{"formula": "LiTl2AlCl6", "sg": "No. 225", "xc": "PBEsol", "electron band mass [mₑ]": 0.39}
{"formula": "GaAlSSe2", "sg": "No. 9", "xc": "PBE0-1/3", "θD^el [K]": 277.2}
{"formula": "8H-silicon carbide", "case": "+3% uniaxial strain along [1-100], other dimensions held", "xc": "r2SCAN", "static k value": 10, "measured": "unstrained SiC (α, P63mc): static permittivity 9.7 (static (0 Hz))"}
{"formula": "InAl2As2Bi", "sg": "No. 6", "case": "on the lattice of InAl2As2Sb", "xc": "rSCAN", "computed E_gap [eV]": 0.0}